[r2SCAN+U] Ga2CrSbO8 (Cmmm): electron effective mass along b = 2.2 m₀, effective mass of electrons along the crystallographic a axis = 3.3 m₀, me*[001] = 15 m₀